DFT results

r²SCAN shifted to the HSE06 gap run on BaSn2O3 (Pnna) finished: zero-frequency electronic refractive index = 2.33, electronic part of the relative permittivity (εel) = 5.41, n at 589 nm = 2.70, birefringence Δn at long wavelengths = 0.057, birefringence (λ = 589 nm) = 0.225, energy at which direct absorption first reaches 1 per micrometre = 1.96 eV
r²SCAN+rVV10 run on SbCl3F6 (Cmce) finished: E_form = -1.67 eV atom⁻¹
r²SCAN run on Rb3SiH7 (P4/mbm) finished: me* = 0.71 m_e
r²SCAN+U+rVV10 run on Ge2VBr6 (C2/m) finished: magnetic moment = 0.33 μB per atom
r²SCAN run on Y5AsSe4 (Immm) finished: reflectivity for light of wavelength 450 nm = 12 %, reflectivity for light of wavelength 550 nm = 16 %, reflectivity for light of wavelength 633 nm = 60 %, reflectivity for light of wavelength 650 nm = 66 %
r²SCAN run on AgAl (P4/nmm) finished: average Bader volume of Ag = 21.0 Å³, average Bader volume of Al = 12.0 Å³
r²SCAN+rVV10 run on CaYCuTe3 (Cmcm) finished: Vzz(Ca) = -1.31 ×10²¹ V/m², η of the EFG at Ca = 0.25, magnitude of CQ(Ca) = 1.30 MHz, highest pure quadrupole resonance frequency of calcium = 0.276 MHz, Vzz(Y) = 0.91 ×10²¹ V/m², η of the EFG at Y = 0.89
r²SCAN run on FeRhGe (P4/nmm) finished: maximum local spin magnetic moment μ_spin within a sphere = 2.83 Bohr magnetons